DFT results

Calculations on Na4NiO3 (P21/c) with r2SCAN+U yield an atomic volume of 14.0 Å3/atom.

With r2SCAN+U, we obtain for Li3CrF6 (P21/c) an atomic volume of 9.6 Å3/atom.